[PBEsol] Ni₄SbPAs₂ in Pmm2, superlattice, 1/1 stacking: V/N = 14 Å^3/atom
[MACE-MPA-0 (machine-learned potential)] Cu₂TaNbO₆ in R3̄, superlattice, 1/1 stacking: V/N = 11 Å^3/atom